B3LYP-D4/C-PCM run on the intermediate in the aqueous cleavage of the Si-Si bond of SiF3-SiH2SiH3 (a cluster model of silicon) by water, 3 further explicit waters, in pure water, associative path; at this point: adduct finished: distance between the central Si and the leaving Si = 2.345 Å, Si–O bond distance (new bond) = 1.695 Å, angle subtended at the central atom by the added group and the leaving group = 122 °
B3LYP-D4/C-PCM run on the fourth transition state in the aqueous cleavage of the Si-Si bond of SiH2(SiH3)-SiH3 (a cluster model of silicon) by HF2⁻, 6 further explicit waters, etchant at 1 mol/L, associative path; at this point: 2 H transfers finished: distance between the central Si and the leaving Si = 4.324 Å, modulus of the imaginary frequency ωi = 516 cm⁻¹
B3LYP-D4/C-PCM run on second transition state in the aqueous oxidation of the Si-Si bond of Si(OH)3-Si(OH)3 (a cluster model of silicon) by H2O2, 3 further explicit waters, etchant at 1 mol/L, multistep oxidation; at this point: Si-O forms, Si-Si breaks, O-O breaks and 2 H transfers finished: distance between the central Si and the leaving Si = 2.437 Å, modulus of the imaginary frequency ωi = 428 cm⁻¹
ωB97X-D3(BJ) run on gas-phase addition MoO2(acac)2 + Si2H6 → Mo(SiH3O)2(acac)2, acac: acetylacetonate finished: distance between the formerly bonded Si atoms in the product = 4.88 Å, Mayer bond order between the formerly bonded Si atoms in the product = 0.00, new Si–O bond length in the product = 1.64 Å, q(Mo) (Hirshfeld, product) = 0.81 e, net atomic charge on the product's reaction-site Si from Hirshfeld population analysis = 0.35 e
B3LYP-D4/C-PCM run on first transition state in the aqueous oxidation of the Si-Si bond of Si(OH)2-Si on an edge of a ten-atom cage cut from silicon and capped with H, as on a (100) face (a cluster model of silicon) by H2O2 with NH3, 3 further explicit waters, etchant at 1 mol/L, its parts already together, multistep oxidation; at this point: Si-O forms finished: distance between the central Si and the leaving Si = 2.395 Å, modulus of the imaginary frequency ωi = 146 cm⁻¹, internuclear distance of the nascent Si–O bond = 2.340 Å, attack angle relative to the bond to the leaving group = 173 °
B3LYP-D4/C-PCM run on second transition state in the aqueous oxidation of the Si-Si bond of SiF3-SiH3 (a cluster model of silicon) by H2O2 with F⁻, 3 further explicit waters, etchant at 1 mol/L, its parts already together, multistep oxidation; at this point: Si-O forms and 2 H transfers finished: distance between the central Si and the leaving Si = 2.397 Å, modulus of the imaginary frequency ωi = 526 cm⁻¹, internuclear distance of the nascent Si–O bond = 1.859 Å, attack angle relative to the bond to the leaving group = 86 °
B3LYP-D4/C-PCM run on Si(SiH₃)F₂-SiH₃ cluster (model of silicon) at the intermediate of aqueous oxidation of its Si-Si bond by H₂O₂, 2 further explicit waters, etchant at 1 mol/L, multistep oxidation; at this point: adduct finished: distance between the central Si and the leaving Si = 2.364 Å, Si–O bond distance (new bond) = 1.877 Å, angle subtended at the central atom by the added group and the leaving group = 87 °
ωB97X-D3(BJ) run on homogeneous gas-phase silylation step SiH₂I₂ + Si₂Cl₆ → SiH₂ISiCl₃ + SiCl₃I finished: Si-Si distance (new bond in the first product) = 2.31 Å, Si-Si Mayer bond order (new bond in the first product) = 0.92, Hirshfeld (stockholder) charge on the silicon atom at the site of reaction in the first product = 0.19 e, length of the newly formed Si–I bond in the second product = 2.39 Å, BO_Mayer(Si–I) of the new bond in product 2 = 1.24, Hirshfeld partial charge q(Si) in the second product = 0.29 e
B3LYP-D4/C-PCM run on the intermediate in the aqueous oxidation of the Si-Si bond of SiF3-SiH(SiH3)2 (a cluster model of silicon) by HO2⁻, 3 further explicit waters, etchant at 1 mol/L, multistep oxidation; at this point: adduct finished: distance between the central Si and the leaving Si = 2.360 Å, Si–O bond distance (new bond) = 1.770 Å, angle subtended at the central atom by the added group and the leaving group = 86 °
B3LYP-D4/C-PCM run on second transition state in the aqueous oxidation of the Si-Si bond of SiF3-Si(SiH3)2GeH3 (a cluster model of SiGe) by peracetic acid, 3 further explicit waters, etchant at 1 mol/L, multistep oxidation; at this point: Si-O forms, Si-Si breaks, O-O breaks and H transfer finished: distance between the central Si and the leaving Si = 2.419 Å, modulus of the imaginary frequency ωi = 417 cm⁻¹
B3LYP-D4/C-PCM run on first transition state in the aqueous oxidation of the Si-Si bond of SiH(OH)-SiH2 in the ring SiH(OH)(SiH2)5 (a cluster model of amorphous silicon) by HO2⁻, 3 further explicit waters, etchant at 1 mol/L, multistep oxidation; at this point: Si-O forms finished: distance between the central Si and the leaving Si = 2.348 Å, modulus of the imaginary frequency ωi = 63 cm⁻¹, internuclear distance of the nascent Si–O bond = 2.491 Å, attack angle relative to the bond to the leaving group = 79 °
B3LYP-D4/C-PCM run on fourth intermediate in the aqueous cleavage of the Si-Si bond of SiHF2-SiH3 (a cluster model of silicon) by NH2O⁻, 3 further explicit waters, etchant at 1 mol/L, associative path; at this point: with the bond broken and a new group on the center finished: distance between the central Si and the leaving Si = 5.573 Å
B3LYP-D4/C-PCM run on fourth transition state in the aqueous cleavage of the Si-Si bond of SiF3-SiH2SiH3 (a cluster model of silicon) by OH⁻, 3 further explicit waters, etchant at 1 mol/L, associative path; at this point: 2 H transfers finished: distance between the central Si and the leaving Si = 4.215 Å, modulus of the imaginary frequency ωi = 419 cm⁻¹
B3LYP-D4/C-PCM run on aqueous-phase SiF₃-SiH₂F, initial state, bond at the dash not yet attacked finished: distance between the central Si and the leaving Si = 2.347 Å
B3LYP-D4/C-PCM run on third transition state in the aqueous cleavage of the Si-Si bond of SiF3-SiH2CH3 (a cluster model of carbon-doped silicon) by F⁻, 3 further explicit waters, etchant at 1 mol/L, associative path; at this point: Si-Si breaks and H transfer finished: distance between the central Si and the leaving Si = 2.962 Å, modulus of the imaginary frequency ωi = 1153 cm⁻¹
B3LYP-D4/C-PCM run on second transition state in the aqueous oxidation of the Si-Si bond of SiF3-Si(SiH3)2GeH3 (a cluster model of SiGe) by H2O2, 3 further explicit waters, etchant at 1 mol/L, multistep oxidation; at this point: Si-O forms, Si-Si breaks, O-O breaks and H transfer finished: distance between the central Si and the leaving Si = 2.457 Å, modulus of the imaginary frequency ωi = 414 cm⁻¹